Simulation summary

bare Mo(110) slab, trimethylgallium adsorbed, cell footprint 1.12 nm²
functional: r²SCAN+rVV10
remark: a lower, reacted state exists
shortest Ga–Mo distance between the molecule and the surface (Ga in the molecule, Mo in the surface): 2.72 Å
shortest C–Mo distance between the molecule and the surface (C in the molecule, Mo in the surface): 2.58 Å
percentage elongation of the most stretched Ga-C bond of the adsorbate: 4 %
Q_Bader(adsorbate): -0.54 e